{"formula": "orthorhombic ordered Hf0.25Zr0.5Ti0.25N", "sg": "F222", "xc": "PBEsol", "volume [Å³/atom]": 11.1}